Computed values

r2SCAN meta-GGA run on AuV2 (C2/m), -1.6% [001] uniaxial strain finished: first-shell Au bond distance (max.) = 3.251 Å, average Poisson strain = 0.646 %
r2SCAN meta-GGA run on AuSn2 (Pnnm), +4.5% biaxial strain in the (010) plane finished: first-shell Au bond distance (max.) = 2.768 Å, relative change in the (010) interplanar spacing = -6.024 %
r2SCAN meta-GGA run on PtAu5 (Cmmm) finished: first-shell Au bond distance (max.) = 2.936 Å
r2SCAN meta-GGA run on Au5Ta (C2/m), under 12 GPa pressure finished: first-shell Au bond distance (max.) = 3.026 Å, (V − V_0)/V_0 = -6.232 %
DFT (PBEsol) run on Al4AuPt5Ca2 (Cmmm), +1.5% [001] uniaxial strain finished: first-shell Au bond distance (max.) = 2.777 Å, average Poisson strain = -0.462 %
r²SCAN+D3(BJ) run on AgAuCl4 (silver tetrachloroaurate) (C2/c), +2% isotropic strain within the (001) plane finished: first-shell Au bond distance (max.) = 2.310 Å, relative change in the (001) interplanar spacing = -2.507 %